Simulation summary

aqueous Ga(OH)2(H2O)-PH2 + HF reaction (Ga–P cleavage, GaP cluster model), 2 added explicit waters, c(etchant) = 1 mol/L, via initial addition of the new group to the metal by ωB97M-V/SMD//B3LYP-D4 (remark: this method missed its lab check; includes the metal's uptake of water; the metal may hold too few waters) => Gibbs energy change ΔG for forming the prereaction complex from the separated reactants at 25 °C -7.1 kJ/mol, Gibbs energy of the first transition state relative to the separated reactants (Ga-F forms, Ga-O breaks and 2 H transfers, 25 °C) 27.0 kJ/mol, Gibbs free energy of the first intermediate (bond intact, new non-water ligand on the metal) relative to the separated reactants at 25 °C -24.9 kJ/mol, Gibbs free energy of the second transition state (H transfer) relative to the separated reactants at 25 °C 45.5 kJ/mol, second-intermediate free energy referenced to the free reactants (bond not yet broken, entering group other than water bonded to the metal, 25 °C) -10.5 kJ/mol, ΔGPC relative to isolated reactants (T = 25 °C) -27.7 kJ/mol
splitting of the Ge–Ge bond of the SiGe model cluster Ge(GeH3)(SiH3)(OH)-GeH3 in water with OH⁻ as the etching species, extra explicit waters: 3, etchant: 1 M, mechanism: associative by LC-ωPBE-D3(BJ)/SMD//B3LYP-D4 (remark: this method missed its lab check) => Gibbs energy change ΔG for forming the prereaction complex from the separated reactants at 25 °C 15.1 kJ/mol, activation free energy ΔG‡ from the isolated reactants to TS1 at 25 °C (H transfer with formation of the Ge-O bond) 36.5 kJ/mol, Gibbs free energy of the first intermediate (adduct) relative to the separated reactants at 25 °C 36.4 kJ/mol, Gibbs free energy ΔG at 25 °C of the second transition state, in which the Ge–Ge bond breaks, referenced to infinitely separated reactants 86.6 kJ/mol, relative Gibbs energy ΔG of INT2 (bond cleaved, incoming group bound to the central atom, 25 °C, separated reactants as zero) 74.7 kJ/mol, relative Gibbs energy of the third transition state (hydrogen transfer, 25 °C, separated reactants = 0) 92.5 kJ/mol
aqueous reaction of HF plus H3O⁺ with SiF3-OB(OH)2 (a cluster representing borosilicate glass) that breaks the Si-O bond, reactants plus 3 explicit H2O, preformed etchant complex conc. 1 M, associative mechanism by ωB97M-V/SMD//B3LYP-D4 (remark: this method missed its lab check) => Gibbs energy change ΔG for forming the prereaction complex from the separated reactants at 25 °C 29.3 kJ/mol, activation free energy ΔG‡ from the isolated reactants to TS1 at 25 °C (H transfer with formation of the Si-F bond) 45.2 kJ/mol, Gibbs free energy of the first intermediate (adduct) relative to the separated reactants at 25 °C 11.2 kJ/mol, ΔG(IM2) relative to isolated reactants (adduct, T = 25 °C) 8.8 kJ/mol, Gibbs free energy change from the isolated reactants to transition state 3 (silicon–oxygen bond scission) at 25 °C 17.1 kJ/mol, ΔGPC relative to isolated reactants (T = 25 °C) 10.7 kJ/mol
the aqueous cleavage of the Si-O bond of Si(CH3)2F-OSiH3 (a cluster model of a low-k organosilicate) by OH⁻, 3 further explicit waters, etchant at 1 mol/L, associative path by LC-ωPBE-D3(BJ)/SMD//B3LYP-D4 (remark: this method missed its lab check) => Gibbs energy change ΔG for forming the prereaction complex from the separated reactants at 25 °C 40.8 kJ/mol, activation free energy from the separated reactants to the first transition state (Si–O bond formation) at 25 °C 56.5 kJ/mol, relative Gibbs energy of the intermediate adduct (25 °C, separated reactants taken as zero) 28.4 kJ/mol, ΔG of TS2 vs. separated reactants (Si–O cleavage, 25 °C) 36.5 kJ/mol, ΔGPC relative to isolated reactants (T = 25 °C) 0.6 kJ/mol
aqueous-phase scission of the silicon–oxygen bond in Si(OSiH3)2(OH)-OH (a molecular model for SiO2) by the F⁻ ion, extra explicit waters: 3, etchant: 1 M, mechanism: associative by r2SCAN-D4/SMD//B3LYP-D4 (remark: this method missed its lab check) => Gibbs energy change ΔG for forming the prereaction complex from the separated reactants at 25 °C 7.8 kJ/mol, activation free energy from the separated reactants to the first transition state (Si–F bond formation) at 25 °C 30.9 kJ/mol, relative Gibbs energy of the intermediate adduct (25 °C, separated reactants taken as zero) 22.1 kJ/mol, Gibbs free energy ΔG at 25 °C of the second transition state, involving cleavage of the Si–O bond and 2 hydrogen transfers, referenced to infinitely separated reactants 76.3 kJ/mol, ΔGPC relative to isolated reactants (T = 25 °C) 18.3 kJ/mol
aqueous-phase oxidative attack of H2O2 on the Ge–Ge bond of a GeH2(GeH3)-GeH3 cluster representing germanium, single-step oxidation in 1 M etchant, 3 extra water molecules treated explicitly by ωB97M-V/C-PCM//B3LYP-D4 (remark: this method missed its lab check) => Gibbs energy change ΔG for forming the prereaction complex from the separated reactants at 25 °C 47.3 kJ/mol, ΔGPC relative to isolated reactants (T = 25 °C) -307.0 kJ/mol
aqueous-phase hydrolysis of the In-O linkage by H3O⁺ in the In(OH)F(H2O)-OIn(OH)2(H2O) cluster representing In2O3, reactants plus 3 explicit H2O, etchant conc. 1 M, hydrolysis route by PBE0-D3(BJ)/SMD//B3LYP-D4 (remark: this method missed its lab check; includes the metal's uptake of water; the metal may hold too few waters; forms with a further bridge, which can be much lower, were left out) => Gibbs energy change ΔG for forming the prereaction complex from the separated reactants at 25 °C -71.1 kJ/mol, free energy barrier to In–O bond breaking measured from the isolated reactants at 25 °C -23.0 kJ/mol, ΔGPC relative to isolated reactants (T = 25 °C) -45.3 kJ/mol
SiH(SiH3)2-H + H3PO4 (Si-H cleavage in water, Si cluster model), direct reaction in 1 M etchant without forming an adduct, 3 extra explicit solvent waters by DLPNO-CCSD(T)/CBS//B3LYP-D4 plus ωB97M-V/SMD solvation (remark: this method missed its lab check) => Gibbs energy change ΔG for forming the prereaction complex from the separated reactants at 25 °C 34.1 kJ/mol, activation free energy ΔG‡ for Si–H scission with Si–O bond formation and 2 H transfers at 25 °C (referenced to infinitely separated reactants) 127.9 kJ/mol, ΔGPC relative to isolated reactants (T = 25 °C) -21.1 kJ/mol
the aqueous cleavage of the Zr-O bond of ZrF3-OZr(OH)3 (a cluster model of ZrO2) by HF with H3O⁺, 3 further explicit waters, etchant at 1 mol/L, its parts already together, a path on which the metal first binds the new group by ωB97M-V/C-PCM//B3LYP-D4 (remark: this method missed its lab check; includes the metal's uptake of water; the metal may hold too few waters; forms with a further bridge, which can be much lower, were left out) => Gibbs energy change ΔG for forming the prereaction complex from the separated reactants at 25 °C -166.9 kJ/mol, activation free energy from the separated reactants to the first transition state (Zr–F bond formation) at 25 °C -129.9 kJ/mol, Gibbs free energy of the first intermediate (bond intact, new non-water ligand on the metal) relative to the separated reactants at 25 °C -212.2 kJ/mol, free energy at 25 °C of the second activated complex (2 hydrogen transfers) relative to the sum of the individual reactant free energies -161.0 kJ/mol, second-intermediate free energy referenced to the free reactants (bond not yet broken, entering group other than water bonded to the metal, 25 °C) -158.9 kJ/mol, Gibbs free energy change from the isolated reactants to transition state 3 (zirconium–oxygen bond scission) at 25 °C -145.9 kJ/mol
the aqueous cleavage of the Si-Ge bond of SiH2(GeH3)-GeH3 (a cluster model of SiGe) by H2F3⁻, 3 further explicit waters, etchant at 1 mol/L, associative path by r2SCAN-D4/SMD//B3LYP-D4 (remark: this method missed its lab check) => Gibbs energy change ΔG for forming the prereaction complex from the separated reactants at 25 °C 28.6 kJ/mol, Gibbs free energy of the first transition state (Si-F bond formation and 2 H transfers) relative to the separated reactants at 25 °C 61.7 kJ/mol, Gibbs free energy of the first intermediate (adduct) relative to the separated reactants at 25 °C 52.0 kJ/mol, relative Gibbs energy ΔG of INT2 (bond cleaved, incoming group bound to the central atom, 25 °C, separated reactants as zero) 80.1 kJ/mol, ΔG‡ of TS3 (step with 4 H transfers) with respect to the separated reactants at 25 °C 80.0 kJ/mol, ΔGPC relative to isolated reactants (T = 25 °C) -33.4 kJ/mol
the aqueous cleavage of the Si-N bond of SiF2-NH in the ring SiF2NH(SiH2NH)2 (a cluster model of silicon nitride) by OH⁻, 3 further explicit waters, etchant at 1 mol/L, associative path by ωB97M-V/C-PCM//B3LYP-D4 (remark: this method missed its lab check) => Gibbs energy change ΔG for forming the prereaction complex from the separated reactants at 25 °C 24.8 kJ/mol, activation free energy from the separated reactants to the first transition state (Si–O bond formation) at 25 °C 50.6 kJ/mol, Gibbs free energy of the first intermediate (adduct) relative to the separated reactants at 25 °C -31.0 kJ/mol, Gibbs free energy of the second transition state (H transfer) relative to the separated reactants at 25 °C 8.9 kJ/mol, ΔG(IM2) relative to isolated reactants (adduct, T = 25 °C) 3.5 kJ/mol, ΔGPC relative to isolated reactants (T = 25 °C) -85.6 kJ/mol
Si(OH)3-SiH3 + ClO⁻ reaction in water (Si–Si bond oxidation, silicon cluster model), single-step oxidation in 1 M etchant, 3 extra water molecules treated explicitly by LC-ωPBE-D3(BJ)/SMD//B3LYP-D4 (remark: this method missed its lab check) => Gibbs energy change ΔG for forming the prereaction complex from the separated reactants at 25 °C 14.1 kJ/mol, Gibbs energy of the transition state relative to the separated reactants (2 Si-O bonds form, Si-Si breaks and O-Cl breaks, 25 °C) 43.5 kJ/mol, ΔGPC relative to isolated reactants (T = 25 °C) -506.6 kJ/mol